Calculated properties

According to SevenNet-l3i5 (machine-learned potential), L21 Au2MnIn has a lowest optical-branch frequency at the BZ center (negative for an imaginary mode) of 51.96 cm⁻¹.

According to MACE-MPA-0+D3(BJ) (machine-learned potential), BaAl2HfO6 (space group R-3) has a lowest optical-branch frequency at the BZ center (negative for an imaginary mode) of 57.79 cm⁻¹.

According to PBEsol, Sc2S2Te (space group Immm) has a lowest optical-branch frequency at the BZ center (negative for an imaginary mode) of 48.64 cm⁻¹.

At the PET-OMat-S+D3(BJ) (machine-learned potential) level, Tl4CuAg3Te8 (space group P-4) shows a lowest optical-branch frequency at the BZ center (negative for an imaginary mode) of 21.25 cm⁻¹.

According to Stillinger-Weber (force field), Hg2Cd5S7 (space group R3m) has a lowest optical-branch frequency at the BZ center (negative for an imaginary mode) of 32.14 cm⁻¹.

At the PBEsol level, PbLi2F6 (space group P-31m) shows a lowest optical-branch frequency at the BZ center (negative for an imaginary mode) of 127.4 cm⁻¹.

At the PET-OMAD-S (machine-learned potential) level, NaCu2LaSb2 (space group P-3m1) shows a lowest optical-branch frequency at the BZ center (negative for an imaginary mode) of 41.73 cm⁻¹.

At the r²SCAN level, NiPt9Ta2 (space group P4/mmm) (remark: doubtful) shows a lowest optical-branch frequency at the BZ center (negative for an imaginary mode) of 58.03 cm⁻¹.

At the PET-MAD-S 1.6 (machine-learned potential) level, In5P3As2 (space group C2) shows a lowest optical-branch frequency at the BZ center (negative for an imaginary mode) of 67.46 cm⁻¹.

At the PET-OMAD-S (machine-learned potential) level, Ge2SSe (space group P4/mmm) shows a lowest optical-branch frequency at the BZ center (negative for an imaginary mode) of -117.7 cm⁻¹.

At the HSE06+D3 level, CO2 (space group R-3c) (pressurized to 4 GPa) shows a lowest optical-branch frequency at the BZ center (negative for an imaginary mode) of 56.62 cm⁻¹.

Measurements on KTa0.5Nb0.5O3 (alloy) find a refractive index of 2.275 (film, at 488 nm). According to PBEsol, NbTaK2O6 (space group Cm) (-1% uniaxial deformation along [001]) has a lowest optical-branch frequency at the BZ center (negative for an imaginary mode) of 85.68 cm⁻¹, a mean electronic dielectric constant ε∞ of 5.448 and a long-wavelength index of refraction (isotropic average) of 2.334.

According to SOGGA11, IrMoNb2 (space group Fm-3m) has a lowest optical-branch frequency at the BZ center (negative for an imaginary mode) of 121.0 cm⁻¹.

According to MACE-MPA-0 (machine-learned potential), BeMgSi2As4 (space group I-4) has a lowest optical-branch frequency at the BZ center (negative for an imaginary mode) of 92.66 cm⁻¹.

At the MACE-MPA-0 (machine-learned potential) level, ScMnCu2 (space group P4/mmm) (remark: doubtful: it relaxed to a cell whose proportions differ from the given one's by over 8%) shows a lowest optical-branch frequency at the BZ center (negative for an imaginary mode) of 74.13 cm⁻¹.

According to PET-OMAD-S (machine-learned potential), AlCu2Pd4Y (space group R-3m) has a lowest optical-branch frequency at the BZ center (negative for an imaginary mode) of 76.81 cm⁻¹.

At the PET-OMat-S (machine-learned potential) level, SbFeO3 (space group Pnma) (remark: not the ground state) shows a lowest optical-branch frequency at the BZ center (negative for an imaginary mode) of 64.05 cm⁻¹.

At the SevenNet-l3i5 (machine-learned potential) level, Zn2PbO3 (space group Immm) shows a lowest optical-branch frequency at the BZ center (negative for an imaginary mode) of -136.1 cm⁻¹.

At the LDA level, FePdCo4 (space group Pmm2) shows a lowest optical-branch frequency at the BZ center (negative for an imaginary mode) of 93.75 cm⁻¹.

According to PET-OMAD-S+D3(BJ) (machine-learned potential), SiH8 (space group I-4m2) (at 2 GPa) has a lowest optical-branch frequency at the BZ center (negative for an imaginary mode) of -36.96 cm⁻¹.

At the rVV10 level, C4H6N6S3 (space group C2/c) shows a lowest optical-branch frequency at the BZ center (negative for an imaginary mode) of 43.34 cm⁻¹.

At the MACE-MPA-0 (machine-learned potential) level, Ba2OsBiO6 (space group R-3) shows a lowest optical-branch frequency at the BZ center (negative for an imaginary mode) of 47.18 cm⁻¹.

According to PET-OMat-S (machine-learned potential), Au3AgPd4Mo4 (space group C2) has a lowest optical-branch frequency at the BZ center (negative for an imaginary mode) of -165.6 cm⁻¹.

According to PBEsol, W6TaNb2 (space group C2/m) has a lowest optical-branch frequency at the BZ center (negative for an imaginary mode) of 135.1 cm⁻¹.